crystal, space group, functional, depth of the opposite-spin VBM below the overall VBM [eV], onset of opposite-spin states above the bottom of the conduction band [eV]
K3Pu2O7, "Cmc2_1, #36", r2SCAN+U, 0.08, 0.40
K2Zr3Cl9, C2/m, r2SCAN+rVV10, 0.22, 0.46
PuI2F, "R3m, #160", r2SCAN+rVV10, 1.00, 1.45
C26H26Br2CuN6O2S2, P-1, r2SCAN+rVV10, 0.01, 1.44
NaCeS2, "R-3m, #166", r2SCAN, 2.05, 0.20
EuUO3, "Pnma, #62", r2SCAN+U, 3.68, 1.06
Li2Cu2PuS4, "C2/m, #12", r2SCAN, 0.07, 1.47
Cu2MgMn4(PO4)6, "P1, #1", r2SCAN+U, 0.40, 2.33
C40H24CuN6O6, P-1, r2SCAN+rVV10, 0.08, 0.69
Li6FeO4, "P4_2/nmc, #137", r2SCAN+U, 1.39, 0.34
Tl2USnSe4, "P2/m, #10", r2SCAN+rVV10, 0.09, 0.52
KHgPuSe3, "Cmcm, #63", r2SCAN+rVV10, 1.13, 0.13
LiPuCl5, "C2/c, #15", r2SCAN+U, 0.35, 1.09
LiMn5Cl12, "C2/m, #12", r2SCAN+U+rVV10, 1.08, 3.51
NiSb3(PO4)6, "R3, #146", r2SCAN+U, 0.00, 2.68
Tl2Co(H2P2O7)2·2H2O, "P-1, #2", r2SCAN+U, 0.57, 0.64